[PBEsol on rescaled r²SCAN geometries] Mo (Im-3m, cubic), cleavage along a (100) plane doped with Rh at Mo sites, Rh areal density 2.52 nm⁻², i.e. 1 per 4 in-plane primitive cells, uncharged cell, interlayer spacing 1.58 Å at the cut (remark: the same calculation in r2SCAN missed its lab check; may be of another magnetic state): change in the relaxed work of separation per Rh atom (its segregation energy from the crystal to the new surface, negative if it embrittles) = -1.86 eV, relative change in the relaxed work of separation (from the pure crystal's) = -10.7 %